[optB88-vdW on rev-vdW-DF2 geometries] bare θ-TaN(0001), ending in Ta, ordered monolayer of the thiol C4H10S (R-SH → RS* + ½ H2, R = butyl), 3.84 molecules per nm², 2 per cell (remark: not checked against measurements; the uncoated surface has a lower, rebuilt form): reaction energy per molecule relative to the uncoated surface and gas-phase molecules (negative = favorable) = -3.23 eV
[r²SCAN+rVV10] hydroxylated monoclinic ZrO2(-111) (bridging OH density 4.5 nm⁻²), band of the O-H stretch of hydrogen-bonded OH bonded to two Zr (one mode per cell) at the reacting site before the step O-HfCl3* + H2O → O-HfCl2(OH)* + HCl (earlier: HfCl4 binds at O-H and loses Cl as HCl), cell area 1.3 nm² (remark: such values missed their lab check in r2SCAN+rVV10; rough for a hydrogen-bonded group): Morse-corrected vibrational frequency = 3422 cm⁻¹
[r²SCAN+rVV10] monoclinic P21/c HfO2 co-doped with Ca (3.12%) and W (3.12%) on the cation sublattice, zero pressure, one Hf30CaWO64 SQS: Born effective charge Z* of Ca (average) = 2.54 e, Born effective charge Z* of Hf (average) = 5.15 e, Born effective charge Z* of W (average) = 6.68 e, Born effective charge Z* of O (average) = -2.56 e
[RPBE//r²SCAN+rVV10] β-Si3N4 (0001) surface with NH2 and NH densities of 6.0 and 6.0 nm⁻², respectively, reaction N-H* + ZrCl4 → N-ZrCl3* + HCl (first ligand exchange), 1.50 nm² surface cell (remark: r2SCAN+rVV10 missed its lab check on barriers; a higher saddle may lie on the way; other bonds change too; the path ends above the lowest product, and the step's own rise may be far lower): energetic span δE, max(Ej − Ei) with state j after state i, desorption included = 1.35 eV